First-principles data

r2SCAN+rVV10 gives PH3 adsorbed on α-cristobalite SiO2(101) with 4.9 single silanols per nm² (coverage 0.61 per nm², intact) a shortest non-bonded adsorbate P to surface H distance of 2.43 angstrom and a maximum adsorption-induced P–H bond length change of -0.005 angstrom.